Relaxed structures from a DFT study of interstitial H near the interface of amorphous Al2O3 on SnO(001)

They can include metastable forms and reference structures, such as a clean host or a free molecule. Learned potentials proposed many of the starting structures, and made any amorphous part.

A periodic cell (Al100HO246Sn96, net moment 1 μB), relaxed in HSE06+D3(BJ):
443
Lattice="10.7281 10.7281 0 -10.7281 10.7281 0 0 0 28.4067" pbc="T T T"
Sn 1.75 2.019 1.749
Sn 4.547 4.609 1.705
Sn -0.774 4.707 1.685
Sn -3.567 7.344 1.691
Sn 7.161 7.344 1.691
Sn -1.028 10.09 1.707
Sn 9.7 10.09 1.707
Sn -3.635 12.663 1.713
Sn 1.75 12.747 1.748
Sn 7.093 12.663 1.713
Sn 4.547 15.336 1.704
Sn -0.774 15.435 1.685
Sn 1.83 7.445 1.865
Sn -6.432 9.982 1.891
Sn 4.296 9.981 1.89
Sn 1.83 18.174 1.866
O -2.172 3.334 2.735
O -2.172 14.062 2.734
O -2.111 6.02 2.829
O 3.245 6.03 2.813
O 5.71 8.606 2.85
O -2.111 16.748 2.829
O 3.244 16.758 2.813
O 0.299 0.734 2.855
O 3.195 3.336 2.923
O -4.796 5.926 2.856
O 0.583 6.111 2.92
O -5.018 8.606 2.851
O -2.325 8.704 2.917
O 8.403 8.704 2.917
O 0.35 8.79 2.852
O -5.078 11.29 2.884
O 5.65 11.289 2.883
O 0.299 11.461 2.854
O 3.194 14.064 2.922
O -4.796 16.654 2.857
O 0.584 16.839 2.92
O 0.35 19.519 2.851
O 0.499 3.416 2.973
O -7.765 11.386 2.99
O -2.403 11.398 2.982
O 2.963 11.386 2.989
O 8.324 11.399 2.984
O -4.856 13.97 2.956
O 5.872 13.97 2.956
O 0.499 14.144 2.972
O -7.7 8.682 3.172
O 3.029 8.682 3.171
Sn -0.956 2.044 4.015
Sn -3.469 4.629 3.973
Sn 1.875 4.697 4.044
Sn -0.906 7.386 4.01
Sn -3.677 10.002 4.046
Sn 7.05 10.002 4.046
Sn -0.956 12.772 4.014
Sn -3.469 15.358 3.973
Sn 1.875 15.425 4.043
Sn -0.906 18.114 4.01
Sn -6.204 7.262 4.061
Sn 4.524 7.262 4.061
Sn -9.118 10.102 4.103
Sn 1.611 10.101 4.102
Sn -6.287 12.702 4.072
Sn 4.441 12.702 4.072
Sn 1.773 1.936 6.535
Sn -0.791 4.611 6.52
Sn 4.572 4.577 6.532
Sn -3.537 7.267 6.526
Sn 1.828 7.301 6.532
Sn 7.191 7.267 6.526
Sn -6.346 9.941 6.537
Sn 4.382 9.941 6.537
Sn -0.985 9.971 6.53
Sn 9.743 9.971 6.53
Sn -3.595 12.627 6.527
Sn 7.133 12.627 6.527
Sn 1.773 12.664 6.535
Sn -0.791 15.339 6.52
Sn 4.572 15.305 6.531
Sn 1.828 18.029 6.532
O 0.349 0.599 7.632
O -2.161 3.249 7.603
O 3.201 3.253 7.649
O -2.116 5.935 7.648
O 3.249 5.937 7.63
O -4.968 8.587 7.622
O 0.39 8.644 7.623
O 5.76 8.587 7.622
O -5.018 11.267 7.641
O 0.349 11.327 7.632
O 5.71 11.267 7.642
O -2.161 13.977 7.603
O 3.201 13.981 7.65
O -2.116 16.663 7.648
O 3.249 16.665 7.63
O 0.39 19.372 7.623
O 0.513 3.28 7.735
O -4.794 5.905 7.696
O 0.573 5.963 7.698
O -2.284 8.611 7.733
O 8.444 8.611 7.733
O -7.703 11.3 7.697
O -2.339 11.299 7.723
O 3.025 11.3 7.698
O 8.389 11.299 7.724
O -4.844 13.95 7.739
O 0.513 14.008 7.735
O 5.884 13.95 7.739
O -4.794 16.633 7.696
O 0.573 16.691 7.698
O -7.646 8.615 7.769
O 3.083 8.615 7.769
Sn -0.912 1.918 8.797
Sn -3.467 4.574 8.8
Sn 1.892 4.608 8.805
Sn -6.215 7.254 8.808
Sn -0.854 7.28 8.806
Sn 4.513 7.254 8.808
Sn -3.663 9.939 8.812
Sn 7.065 9.939 8.812
Sn -9.027 9.967 8.81
Sn 1.701 9.968 8.81
Sn -6.27 12.618 8.814
Sn -0.912 12.646 8.797
Sn 4.458 12.618 8.814
Sn -3.467 15.302 8.8
Sn 1.892 15.336 8.805
Sn -0.854 18.008 8.806
Sn -0.76 4.456 11.242
Sn -0.76 15.185 11.243
Sn 1.799 1.812 11.261
Sn -3.565 7.223 11.301
Sn 1.926 7.223 11.287
Sn 7.164 7.223 11.303
Sn -0.987 9.923 11.288
Sn 9.741 9.922 11.29
Sn 1.799 12.541 11.261
Sn -3.591 12.554 11.323
Sn 7.137 12.553 11.323
Sn -6.078 15.244 11.283
Sn 4.65 15.244 11.284
Sn 1.925 17.951 11.289
Sn -6.341 9.885 11.354
Sn 4.387 9.884 11.354
O -2.05 5.844 12.348
O -7.464 13.885 12.319
O 3.264 13.885 12.321
O 0.331 0.513 12.355
O -2.122 3.158 12.371
O 0.633 5.869 12.415
O 3.312 5.858 12.377
O 0.387 8.536 12.365
O -4.945 8.555 12.433
O 5.783 8.556 12.434
O 0.331 11.242 12.354
O -2.122 13.886 12.372
O -2.05 16.572 12.35
O 0.633 16.597 12.418
O 3.312 16.587 12.379
O 0.387 19.264 12.368
O 0.565 3.172 12.466
O -4.727 5.854 12.482
O -7.717 11.229 12.504
O -5.028 11.227 12.458
O -2.36 11.185 12.494
O 3.011 11.229 12.505
O 5.7 11.227 12.458
O 8.368 11.185 12.494
O 0.565 13.901 12.468
O -4.727 16.583 12.482
O -7.642 8.539 12.6
O -2.262 8.49 12.583
O 3.086 8.539 12.599
O 8.466 8.489 12.586
O -4.805 13.908 12.551
O 5.923 13.908 12.551
Sn -0.812 7.161 13.354
Sn -0.812 17.888 13.358
Sn 1.978 4.472 13.51
Sn 1.977 15.201 13.513
Sn -0.866 1.854 13.606
Sn -3.423 4.504 13.612
Sn -9.036 9.916 13.64
Sn -3.666 9.891 13.639
Sn 1.692 9.916 13.639
Sn 7.061 9.891 13.64
Sn -6.275 12.585 13.634
Sn -0.866 12.582 13.607
Sn 4.453 12.585 13.635
Sn -3.423 15.232 13.613
Sn -6.197 7.179 13.668
Sn 4.531 7.179 13.667
O -0.241 4.567 15.64
O -0.243 15.295 15.649
Al -0.323 6.527 15.888
Al -0.325 17.255 15.895
O 1.509 6.266 16.069
O 1.508 16.994 16.077
O -7.65 8.806 16.429
O 3.077 8.808 16.424
Al 1.367 4.544 16.547
Al 1.365 15.273 16.556
O 0.098 8.206 16.666
O 0.098 18.936 16.668
O -1.783 6.065 16.923
O -1.781 16.795 16.934
O 2.575 3.473 17.018
Al 1.873 7.728 16.957
O 2.576 14.205 17.022
Al 1.872 18.457 16.964
Al -1.189 4.396 17.12
Al -1.19 15.124 17.131
O 0.548 1.617 17.326
O -1.846 10.78 17.318
O 8.879 10.782 17.315
O 0.549 12.347 17.326
O -2.09 2.985 17.598
Al -0.862 9.298 17.646
Al -6.868 9.789 17.594
Al 3.859 9.79 17.59
O -2.089 13.712 17.605
Al -0.864 20.028 17.646
O -4.914 14.769 17.684
O 5.813 14.777 17.679
Al -8.554 12.733 17.816
Al 2.174 12.734 17.816
Al -1.042 1.527 17.895
O -7.353 11.432 17.896
O 3.374 11.433 17.894
Al -1.04 12.253 17.899
O -2.421 8.547 17.969
O 8.306 8.55 17.974
O -5.079 9.414 17.982
O 5.647 9.413 17.974
O 0.288 4.724 18.068
O 0.289 15.451 18.079
Al -3.397 10.221 18.192
Al 7.326 10.226 18.186
Al -2.37 6.857 18.384
Al -3.765 13.713 18.395
Al 6.961 13.718 18.387
Al -2.367 17.589 18.396
O -6.362 6.7 18.498
O 4.366 6.697 18.492
O 1.725 7.118 18.654
O -4.019 11.969 18.71
O 6.701 11.976 18.699
O 1.721 17.848 18.663
O -3.972 6.644 18.912
O -3.972 17.371 18.912
Al -4.994 5.154 19.023
Al -5.193 7.912 18.979
Al 5.534 7.91 18.971
Al -4.992 15.879 19.024
O -7.677 9.326 19.112
O 3.052 9.325 19.107
O -0.026 9.437 19.213
O -0.026 20.173 19.212
Al 0.496 5.934 19.376
Al 0.494 16.663 19.387
O -1.152 1.241 19.613
O -1.272 6.205 19.59
O -1.147 11.965 19.616
O -1.27 16.937 19.602
Al 3.231 6.176 19.696
O -8.526 12.683 19.677
O 2.203 12.685 19.677
Al 3.232 16.906 19.701
O -3.654 4.091 19.813
Al -7.718 11.016 19.82
Al 3.009 11.016 19.817
O -3.654 14.818 19.817
Al 1.578 8.588 19.931
Al 1.573 19.321 19.935
O -3.056 10.121 19.974
O 7.661 10.135 19.966
O 1.889 5.031 20.194
O 1.889 15.762 20.204
O 4.558 5.155 20.426
Al 9.524 10.1 20.444
O 4.559 15.884 20.428
Al -1.196 10.089 20.454
Al -4.309 11.512 20.473
Al 6.415 11.519 20.465
O -6.172 11.328 20.65
O 4.555 11.33 20.647
O -5.05 8.403 20.704
O 5.671 8.405 20.696
Al 2.091 3.321 20.802
O 0.54 7.292 20.778
Al 2.092 14.048 20.805
O 0.54 18.029 20.791
O 2.988 7.368 21.033
O 2.991 18.096 21.04
Al -0.751 2.03 21.083
O -8.842 10.009 21.087
O 1.885 10.008 21.082
Al -0.748 12.754 21.086
O -1.797 8.479 21.309
O -1.814 19.216 21.275
Al -1.321 6.695 21.363
O -4.486 13.027 21.427
O 6.239 13.031 21.423
Al -1.319 17.431 21.379
Al -3.508 9.014 21.53
Al 7.208 9.021 21.519
O 0.563 3.073 21.579
Al -3.49 3.892 21.576
O 0.567 13.792 21.584
Al -3.487 14.618 21.579
O -1.888 3.159 21.819
O -0.671 11.132 21.837
O 10.055 11.135 21.832
O -7.174 13.905 21.795
O -1.885 13.884 21.822
O 3.555 13.906 21.797
O -2.866 5.813 21.899
Al -6.272 7.929 21.91
Al 4.453 7.929 21.905
O -2.865 16.539 21.901
Al -6.111 12.535 21.961
Al 4.617 12.534 21.961
Al 1.48 6.437 22.069
O -3.886 10.684 22.102
O 6.839 10.69 22.099
Al 1.487 17.162 22.072
Al 4.333 4.85 22.213
Al 4.335 15.578 22.216
O -0.154 5.598 22.337
O -0.142 16.312 22.33
O -5.745 6.497 22.722
O 4.98 6.496 22.717
Al -8.636 9.481 22.738
Al 2.089 9.483 22.734
Al -0.627 3.917 22.906
O 2.623 5.296 22.891
Al -0.622 14.64 22.908
O 2.629 16.023 22.898
O -6.876 9.221 22.958
O 3.848 9.22 22.955
O -4.726 15.055 23
O 6.004 15.055 23.001
Al -4.007 6.354 23.132
O -3.835 8.244 23.088
O 6.88 8.248 23.079
Al -4.01 17.085 23.127
O 1.488 7.851 23.222
O 1.502 18.573 23.232
Al -0.236 0.576 23.547
O -6.345 11.812 23.546
O 4.383 11.81 23.546
H -1.239 18.456 23.525
Al -3.36 11.344 23.609
Al -0.236 11.303 23.551
Al 7.367 11.344 23.607
O -9.375 10.61 23.83
O 1.355 10.613 23.83
O -0.24 2.302 23.9
O -0.242 13.029 23.906
O -1.8 10.684 24.108
O 8.928 10.685 24.106
O -3.445 13.001 24.116
O 7.281 12.999 24.116
O -1.615 4.403 24.325
Al -6.067 9.983 24.346
Al 4.659 9.982 24.342
O -1.608 15.134 24.327
Al 2.651 4.827 24.617
O -6.741 14.4 24.635
O 3.99 14.396 24.638
Al 2.656 15.552 24.623
Al -4.875 14.081 24.662
Al 5.853 14.078 24.664
O -3.594 6.632 24.834
O -4.325 10.4 24.816
O 6.404 10.397 24.813
O -3.597 17.364 24.829
Al 1.448 7.444 24.925
Al -3.805 8.44 24.889
Al 6.92 8.443 24.884
Al 1.462 18.169 24.936
Al -7.003 12.559 25.079
Al 3.726 12.555 25.081
O 1.068 4.3 25.18
O 5.127 8.411 25.245
O 1.073 15.023 25.185
O -5.598 8.412 25.25
Al -2.348 2.994 25.401
O 2.887 6.435 25.4
O -0.057 6.718 25.444
Al -2.345 13.724 25.4
O 2.897 17.158 25.408
Al 0.481 2.547 25.54
Al 0.482 13.273 25.544
O -0.036 17.438 25.472
O -7.136 10.617 25.616
O 3.593 10.615 25.615
Al -0.644 5.026 25.679
O -8.646 12.56 25.675
O 2.084 12.558 25.678
Al -0.639 15.751 25.686
O 1.429 8.908 25.798
Al -9.055 10.727 25.789
Al 1.674 10.725 25.788
O 1.43 19.638 25.803
O -0.053 0.579 25.928
O -3.754 4.028 25.881
Al -1.655 10.595 25.889
Al 9.074 10.595 25.887
O -0.052 11.306 25.929
O -5.444 12.769 25.873
O 5.285 12.764 25.874
O -3.752 14.759 25.878
O -2.261 8.856 26.006
O 8.467 8.856 26.008
Al -3.667 5.711 26.331
Al -6.406 7.21 26.294
Al 4.316 7.209 26.286
Al -3.669 16.442 26.326
O -0.881 3.317 26.423
Al -4.425 11.472 26.414
Al 6.304 11.467 26.414
O -2.721 11.902 26.415
O 8.007 11.901 26.414
O -0.88 14.044 26.427
Al -1.133 7.548 26.648
Al -1.132 18.278 26.657
O -1.958 5.973 26.835
O -1.961 16.705 26.833
O -5.178 6.229 26.984
O 5.544 6.226 26.974
O -7.311 8.242 27.425
O 3.416 8.238 27.422
Al -6.859 9.996 27.372
Al 3.87 9.992 27.37
Al 1.595 8.687 27.587
O -5.227 10.52 27.579
O 5.502 10.514 27.578
Al 1.594 19.42 27.593
O -8.606 10.41 27.671
O 2.122 10.405 27.67
O -0.048 8.14 27.864
O -0.052 18.879 27.872

A periodic cell (Al100HO246Sn96, charge -1), relaxed in HSE06+D3(BJ):
443
Lattice="10.7281 10.7281 0 -10.7281 10.7281 0 0 0 28.4067" pbc="T T T"
Sn 1.757 2.021 1.738
Sn 4.552 4.616 1.7
Sn -0.767 4.723 1.677
Sn -3.565 7.36 1.687
Sn 7.163 7.358 1.686
Sn -1.022 10.1 1.699
Sn 9.708 10.097 1.695
Sn -3.631 12.674 1.706
Sn 7.098 12.674 1.702
Sn 1.757 12.752 1.744
Sn 4.55 15.344 1.7
Sn -0.766 15.452 1.682
Sn 1.834 7.45 1.863
Sn -6.427 9.981 1.882
Sn 4.301 9.983 1.876
Sn 1.832 18.176 1.866
O -2.166 3.352 2.724
O -2.165 14.08 2.727
O -4.793 5.934 2.85
O -2.106 6.037 2.825
O 3.25 6.032 2.813
O 0.355 8.801 2.846
O -2.107 16.765 2.825
O 3.248 16.757 2.818
O 0.304 0.743 2.851
O 3.201 3.339 2.918
O 5.936 5.934 2.853
O 0.588 6.122 2.927
O -5.011 8.613 2.863
O 5.714 8.613 2.854
O -2.319 8.723 2.916
O 8.405 8.719 2.914
O -5.073 11.297 2.877
O 5.654 11.297 2.872
O 0.303 11.472 2.854
O 3.199 14.065 2.921
O 0.586 16.847 2.933
O 0.352 19.528 2.852
O 0.506 3.426 2.963
O -7.761 11.389 2.987
O -2.399 11.417 2.98
O 2.967 11.389 2.986
O 8.329 11.416 2.977
O -4.849 13.978 2.956
O 5.879 13.978 2.953
O 0.507 14.153 2.966
O -7.698 8.681 3.18
O 3.03 8.683 3.173
Sn -0.951 2.057 4.004
Sn -3.463 4.641 3.965
Sn 1.88 4.701 4.039
Sn -0.903 7.401 4.006
Sn -3.672 10.017 4.043
Sn 7.055 10.017 4.039
Sn -0.951 12.786 4.008
Sn -3.463 15.37 3.968
Sn 1.88 15.429 4.044
Sn -0.905 18.129 4.01
Sn -6.202 7.267 4.064
Sn 4.526 7.27 4.06
Sn -9.113 10.109 4.1
Sn 1.616 10.108 4.098
Sn -6.282 12.706 4.066
Sn 4.448 12.705 4.065
Sn 1.776 1.95 6.536
Sn -0.787 4.631 6.521
Sn 4.578 4.59 6.533
Sn -3.535 7.287 6.528
Sn 1.833 7.315 6.534
Sn 7.196 7.288 6.528
Sn -6.343 9.954 6.539
Sn -0.98 9.994 6.532
Sn 4.386 9.955 6.539
Sn 9.747 9.992 6.532
Sn -3.591 12.648 6.528
Sn 7.137 12.647 6.529
Sn 1.778 12.679 6.538
Sn 4.576 15.317 6.534
Sn -0.786 15.362 6.522
Sn 1.83 18.043 6.535
O 0.352 0.618 7.636
O -2.157 3.273 7.605
O 3.254 5.948 7.632
O -2.112 5.959 7.65
O -4.966 8.603 7.629
O 5.764 8.604 7.628
O 0.394 8.664 7.621
O -5.015 11.284 7.639
O 0.353 11.348 7.637
O 5.714 11.283 7.641
O -2.156 14.003 7.603
O 3.252 16.675 7.633
O 0.392 19.391 7.623
O 0.518 3.299 7.734
O 3.206 3.264 7.651
O -4.79 5.921 7.696
O 0.578 5.982 7.703
O -2.282 8.636 7.733
O 8.446 8.636 7.736
O -7.699 11.31 7.699
O -2.335 11.324 7.727
O 3.03 11.311 7.699
O 8.392 11.322 7.727
O -4.839 13.967 7.746
O 0.518 14.029 7.735
O 3.206 13.992 7.655
O 5.889 13.966 7.746
O -4.788 16.65 7.696
O -2.111 16.688 7.651
O 0.577 16.71 7.707
O -7.644 8.625 7.773
O 3.086 8.626 7.773
Sn -0.908 1.939 8.801
Sn -3.463 4.595 8.804
Sn 1.897 4.623 8.808
Sn -6.213 7.267 8.813
Sn -0.851 7.303 8.807
Sn 4.519 7.268 8.812
Sn -9.025 9.982 8.815
Sn -3.659 9.961 8.815
Sn 1.705 9.983 8.814
Sn 7.069 9.96 8.817
Sn -6.266 12.632 8.817
Sn 4.463 12.632 8.819
Sn -0.908 12.671 8.801
Sn -3.462 15.324 8.805
Sn 1.896 15.351 8.811
Sn -0.851 18.031 8.812
Sn -0.756 4.483 11.247
Sn 1.802 1.827 11.27
Sn -3.564 7.248 11.301
Sn 1.935 7.245 11.289
Sn 7.171 7.25 11.326
Sn 9.741 9.946 11.312
Sn -0.985 9.958 11.287
Sn -3.588 12.582 11.331
Sn 1.804 12.562 11.276
Sn 7.14 12.58 11.341
Sn -0.754 15.222 11.265
Sn -6.068 15.262 11.29
Sn 4.652 15.259 11.299
Sn 1.921 17.971 11.313
Sn -6.344 9.901 11.365
Sn 4.39 9.902 11.372
O -2.045 5.882 12.337
O 0.391 8.566 12.348
O -7.455 13.897 12.317
O 3.268 13.899 12.335
O 0.335 0.536 12.37
O -2.116 3.192 12.382
O 0.641 5.895 12.411
O 3.321 5.877 12.372
O -4.944 8.576 12.439
O 0.329 11.273 12.36
O -2.118 13.919 12.381
O -2.043 16.607 12.376
O 3.314 16.6 12.392
O 0.387 19.286 12.388
O 0.572 3.196 12.463
O -4.724 5.878 12.478
O 5.784 8.575 12.455
O -7.715 11.242 12.515
O -5.028 11.248 12.457
O -2.36 11.218 12.498
O 3.011 11.241 12.517
O 8.369 11.215 12.51
O 5.7 11.251 12.468
O 0.57 13.928 12.477
O -4.719 16.598 12.489
O 0.635 16.625 12.452
O -2.259 8.527 12.572
O 8.469 8.521 12.608
O -7.639 8.553 12.617
O 3.086 8.552 12.617
O -4.799 13.926 12.565
O 5.927 13.93 12.573
Sn -0.807 7.197 13.346
Sn -0.81 17.921 13.397
Sn 1.983 4.495 13.511
Sn 1.98 15.22 13.533
Sn -0.858 1.888 13.624
Sn -3.417 4.538 13.625
Sn -3.662 9.915 13.64
Sn -6.273 12.604 13.641
Sn -0.863 12.611 13.618
Sn -3.42 15.256 13.63
Sn -6.19 7.197 13.68
Sn 4.529 7.195 13.685
Sn -9.034 9.937 13.664
Sn 1.69 9.931 13.653
Sn 7.064 9.92 13.664
Sn 4.456 12.605 13.655
O -0.245 4.616 15.556
O -0.261 15.308 15.645
Al -0.315 6.556 15.873
Al -0.344 17.295 15.949
O 1.515 6.27 16.057
O 1.487 17.009 16.071
O -7.652 8.791 16.415
O 3.064 8.8 16.391
Al 1.336 4.546 16.526
Al 1.348 15.281 16.548
O 0.107 8.219 16.652
O 0.094 18.945 16.774
O -1.803 6.102 16.866
O 2.514 3.44 16.993
Al -1.252 4.414 16.998
Al 1.877 7.723 16.962
O 2.551 14.2 17.011
O -1.801 16.792 16.95
Al 1.867 18.456 16.979
Al -1.203 15.123 17.128
O -2.194 2.992 17.243
O 0.528 1.525 17.255
O -1.855 10.774 17.297
O 0.525 12.349 17.306
O 8.895 10.765 17.415
Al -0.866 9.296 17.635
Al -6.844 9.777 17.562
Al 3.847 9.771 17.571
O -2.107 13.71 17.598
O -4.942 14.748 17.682
O 5.828 14.767 17.657
Al -1.091 1.607 17.784
Al -8.61 12.693 17.794
Al 2.152 12.724 17.805
Al -0.843 20.046 17.826
O -2.422 8.544 17.947
O -5.07 9.39 17.947
O 5.608 9.36 17.915
O -7.389 11.398 17.883
O 3.337 11.411 17.877
Al -1.06 12.249 17.887
O 0.218 4.722 17.995
O 8.329 8.532 18.038
O 0.281 15.455 18.07
Al -3.4 10.199 18.176
Al 7.305 10.214 18.217
Al 7.013 13.699 18.33
Al -2.389 6.852 18.357
Al -3.787 13.698 18.392
Al -2.381 17.577 18.423
O -6.359 6.643 18.486
O 4.344 6.657 18.495
O 1.696 7.088 18.644
O 6.662 11.976 18.639
O -4.031 11.949 18.695
O 1.76 17.791 18.661
O -3.984 6.653 18.905
O -3.992 17.343 18.908
Al -4.972 5.129 19.004
Al -5.235 7.899 18.977
Al 5.512 7.893 18.965
Al -5.025 15.862 19.023
O -7.562 9.269 19.102
O 3.002 9.3 19.077
O -0.049 9.419 19.21
Al 0.459 5.892 19.343
O 0.083 20.107 19.344
O -1.36 1.945 19.415
Al 0.494 16.645 19.395
O -1.3 6.191 19.565
O -1.171 11.95 19.6
O -1.28 16.874 19.615
Al 3.2 6.136 19.693
O -8.563 12.645 19.657
O 2.163 12.66 19.665
Al 3.249 16.822 19.689
O -3.622 4.088 19.771
Al -7.715 10.988 19.795
Al 2.975 10.988 19.799
O -3.685 14.79 19.818
Al 1.548 8.552 19.925
Al 1.754 19.212 19.939
O 7.367 10.047 19.95
O -3.075 10.097 19.959
O 1.851 4.98 20.146
O 1.876 15.722 20.217
O 4.527 5.123 20.435
Al -1.224 10.053 20.448
Al 6.38 11.498 20.413
O 4.569 15.824 20.422
Al -4.325 11.485 20.46
O -6.178 11.312 20.628
O 4.509 11.306 20.631
O 5.595 8.312 20.703
O -5.081 8.388 20.704
Al 2.035 3.277 20.791
O 0.503 7.257 20.765
Al 2.071 14.003 20.814
O 0.561 18.003 20.797
Al -0.855 2.133 20.974
O 2.936 7.322 21.035
O -8.785 9.975 21.049
O 3 18.062 20.99
Al -0.561 20.264 21.037
O 1.857 9.972 21.074
Al -0.778 12.728 21.072
Al -1.354 6.668 21.346
O -1.824 8.458 21.306
O -1.894 19.057 21.295
O -4.508 12.991 21.421
O 6.205 13.027 21.377
Al -1.415 17.291 21.383
Al -3.515 3.875 21.539
Al -3.538 8.982 21.522
Al 7.151 9.043 21.452
O 0.515 3.072 21.593
O 0.539 13.759 21.587
Al -3.532 14.574 21.584
O 10.033 11.232 21.659
O -0.699 11.107 21.823
O -1.915 13.849 21.82
O -7.221 13.864 21.782
O 3.534 13.861 21.798
O -1.942 3.17 21.904
O -2.909 5.815 21.877
Al -6.308 7.925 21.922
Al 4.402 7.875 21.912
Al 4.61 12.495 21.945
O -2.934 16.449 21.915
Al -6.138 12.508 21.95
Al 1.432 6.412 22.069
O -3.897 10.657 22.091
O 6.785 10.694 22.117
Al 1.458 17.093 22.09
Al 4.285 4.803 22.218
Al 4.321 15.535 22.211
O -0.197 5.587 22.347
O -0.192 16.272 22.327
H 0.111 19.903 22.47
O 4.924 6.45 22.749
O -5.788 6.472 22.711
Al -8.791 9.423 22.741
Al 2.063 9.457 22.727
Al -0.648 3.894 22.929
O 2.571 5.258 22.888
Al -0.651 14.589 22.913
O 2.607 15.95 22.893
O 6.848 8.231 23.04
O -6.957 9.207 22.95
O 3.815 9.183 22.953
O -4.786 14.991 22.995
O 5.984 15.038 23
Al -4.047 6.326 23.121
O -3.881 8.223 23.083
Al -4.061 17.088 23.114
O 1.452 7.829 23.219
O 1.607 18.437 23.276
Al -0.213 0.596 23.389
Al -0.263 11.273 23.534
O -6.349 11.799 23.544
O 4.369 11.778 23.536
Al -3.386 11.315 23.602
Al 7.383 11.34 23.584
O 1.326 10.587 23.823
O -9.353 10.675 23.84
O -0.248 2.282 23.924
O -0.266 12.994 23.909
O 8.975 10.706 24.044
O -1.822 10.659 24.105
O -3.462 12.971 24.116
O 7.263 12.984 24.125
Al -6.117 9.959 24.316
Al 4.661 9.97 24.305
O -1.624 15.102 24.329
O -1.625 4.393 24.356
Al 2.619 4.799 24.62
O -6.771 14.377 24.637
O 3.981 14.357 24.642
Al 2.644 15.505 24.625
Al -4.903 14.052 24.651
Al 5.844 14.051 24.663
O -3.625 6.609 24.827
Al 6.919 8.438 24.844
O -4.357 10.37 24.805
O 6.419 10.374 24.795
O -3.601 17.354 24.803
Al 1.431 7.42 24.921
Al -3.841 8.417 24.882
Al 1.483 18.114 24.97
Al -7.025 12.54 25.077
Al 3.718 12.521 25.073
O 1.05 4.275 25.216
O -5.634 8.387 25.246
O 5.124 8.4 25.228
O 1.055 14.986 25.185
Al -2.358 2.979 25.404
O 2.873 6.416 25.387
Al -2.37 13.699 25.4
O -0.065 6.696 25.462
Al 0.461 13.237 25.546
O 2.9 17.088 25.453
O -0.04 17.406 25.463
Al 0.455 2.498 25.572
O -7.15 10.601 25.611
O 3.583 10.585 25.591
Al -0.646 4.998 25.703
O 2.07 12.528 25.667
O -8.65 12.554 25.71
Al -0.652 15.724 25.682
O 1.414 8.887 25.792
Al 9.101 10.591 25.832
Al -9.071 10.724 25.774
Al 1.659 10.701 25.773
O 1.423 19.619 25.784
O -3.775 4.007 25.89
O 8.488 8.847 25.949
Al -1.674 10.572 25.885
O -0.069 11.28 25.94
O -5.463 12.748 25.872
O 5.275 12.727 25.871
O -3.775 14.742 25.864
O -0.047 0.574 26.018
O -2.281 8.834 26.006
Al -3.674 5.692 26.327
Al -6.411 7.178 26.305
Al 4.309 7.193 26.259
Al -3.681 16.429 26.298
O -0.902 3.296 26.449
Al -4.45 11.44 26.397
Al 6.31 11.431 26.389
O -2.745 11.873 26.413
O 8.01 11.87 26.387
O -0.901 14.017 26.429
Al -1.135 18.265 26.625
Al -1.146 7.533 26.653
O -1.974 5.962 26.85
O -1.976 16.694 26.817
O -5.167 6.228 27.011
O 5.536 6.214 26.955
Al -6.87 9.968 27.345
Al 3.869 9.966 27.331
O -7.328 8.215 27.424
O 3.41 8.216 27.407
Al 1.588 8.671 27.577
O -5.242 10.494 27.578
O 5.499 10.486 27.561
Al 1.578 19.412 27.577
O -8.605 10.386 27.678
O 2.126 10.386 27.659
O -0.058 8.134 27.869
O -0.06 18.853 27.859
